Simulation summary

1. Ru(0001) with 1.0 F/nm² on the terrace, etch step *RuO3 + *F → RuO3F(g) (the Ru is an adatom, and takes F from the terrace), simulation cell with a 1.01 nm² cross-section parallel to the surface: RPBE//r2SCAN+rVV10 (remark: not checked against measurements; other bonds change too; the open-shell product is less sure) reaction energy (to the separated products) 3.72 eV
2. surface reaction Al(CH₃)₂(ads) + MoF₅(ads) → Al(CH₃)₂F(ads) + MoF₄(ads) on Mo(110): RPBE//rev-vdW-DF2 (remark: this method puts whole depositions too far uphill; a pose with a barely broken bond is lower) reaction energy (each species adsorbed separately) -0.86 eV